{"compound": "hydrogen interstitial (H_i) in a-In-Ga-Zn-O with In:Ga:Zn = 1:2:1", "system": "mean over samples", "method": "HSE06 + transition-state theory with r2SCAN prefactors", "remark": "a learned potential made the glass; the activation energy is too high, to judge by measurements", "activation energy Ea for diffusion of the defect with charge +1 between 100 and 400 °C [eV]": 1.31}
{"compound": "V_O in a-In-Ga-Zn-O (In:Ga:Zn = 10:1:1)", "system": "177-atom sample no. 1", "method": "HISS + transition-state theory with r2SCAN prefactors", "remark": "a learned potential made the glass; not checked against measurements", "activation energy Ea for diffusion of the defect with charge +2 between 100 and 400 °C [eV]": 1.53, "log10 D0 (cm²/s), q = +2, 100–400 °C": -0.4}
{"compound": "H_i in a-InGaZnO4", "system": "mean over samples", "method": "HISS + transition-state theory with r2SCAN prefactors", "remark": "a learned potential made the glass; the activation energy is too high, to judge by measurements", "activation energy Ea for diffusion of the defect with charge +1 between 100 and 400 °C [eV]": 1.40}
{"compound": "V_O in a-In-Ga-Zn-O (In:Ga:Zn = 3:2:1)", "system": "174-atom sample no. 2", "method": "HSE06 + transition-state theory with r2SCAN prefactors", "remark": "a learned potential made the glass; not checked against measurements; the highest saddle's energy is only estimated; corrected for the glass's own relaxation", "activation energy Ea for diffusion of the defect with charge +2 between 100 and 400 °C [eV]": 1.40, "log10 D0 (cm²/s), q = +2, 100–400 °C": -0.9}
{"compound": "H_i in a-In2O3", "system": "180-atom sample no. 7", "method": "HSE06 (relaxed in HSE06) + transition-state theory with r2SCAN prefactors", "remark": "a learned potential made the glass; the activation energy is too high, to judge by measurements", "activation energy Ea for diffusion of the defect with charge +1 between 100 and 400 °C [eV]": 1.24, "log10 D0 (cm²/s), q = +1, 100–400 °C": -1.6}
{"compound": "hydrogen interstitial (H_i) in a-In-Ga-Zn-O with In:Ga:Zn = 4:1:1", "system": "174-atom sample no. 2", "method": "HISS + transition-state theory with r2SCAN prefactors", "remark": "a learned potential made the glass; the activation energy is too high, to judge by measurements; the highest saddle's energy is only estimated", "activation energy Ea for diffusion of the defect with charge +1 between 100 and 400 °C [eV]": 1.39, "log10 D0 (cm²/s), q = +1, 100–400 °C": -1.8}
{"compound": "a-Ga-Zn-O (Ga:Zn = 5:1) containing an H_i defect", "system": "174-atom sample no. 7", "method": "HSE06 + transition-state theory with r2SCAN prefactors", "remark": "a learned potential made the glass; the activation energy is too high, to judge by measurements", "activation energy Ea for diffusion of the defect with charge +1 between 100 and 400 °C [eV]": 1.14, "log10 D0 (cm²/s), q = +1, 100–400 °C": -1.4}
{"compound": "hydrogen interstitial (H_i) in a-In-Ga-Zn-O with In:Ga:Zn = 2:1:1", "system": "171-atom sample no. 2", "method": "r2SCAN + transition-state theory", "remark": "a learned potential made the glass; the activation energy is too high, to judge by measurements", "activation energy Ea for diffusion of the defect with charge +1 between 100 and 400 °C [eV]": 1.19, "log10 D0 (cm²/s), q = +1, 100–400 °C": -1.6}
{"compound": "H_i in a-Ga2O3", "system": "180-atom sample no. 6", "method": "HSE06 (relaxed in HSE06) + transition-state theory with r2SCAN prefactors", "remark": "a learned potential made the glass; the activation energy is too high, to judge by measurements", "activation energy Ea for diffusion of the defect with charge +1 between 100 and 400 °C [eV]": 1.56, "log10 D0 (cm²/s), q = +1, 100–400 °C": -2.0}
{"compound": "interstitial H in amorphous Ga-Zn oxide (Ga:Zn = 1:5)", "system": "150-atom sample no. 6", "method": "DD-PBE0 + transition-state theory with r2SCAN prefactors", "remark": "a learned potential made the glass; the activation energy is too high, to judge by measurements", "activation energy Ea for diffusion of the defect with charge +1 between 100 and 400 °C [eV]": 1.41, "log10 D0 (cm²/s), q = +1, 100–400 °C": -1.6}
{"compound": "O-vacancy defect in an a-In-Zn-O film composition of In:Zn = 1:5 (atomic)", "system": "150-atom sample no. 6", "method": "r2SCAN + transition-state theory", "remark": "a learned potential made the glass; not checked against measurements", "activation energy Ea for diffusion of the defect with charge +2 between 100 and 400 °C [eV]": 1.00, "log10 D0 (cm²/s), q = +2, 100–400 °C": -2.0}
{"compound": "interstitial H in amorphous In-Ga oxide (In:Ga = 3:1)", "system": "mean over samples", "method": "HISS + transition-state theory with r2SCAN prefactors", "remark": "a learned potential made the glass; the activation energy is too high, to judge by measurements", "activation energy Ea for diffusion of the defect with charge +1 between 100 and 400 °C [eV]": 1.29}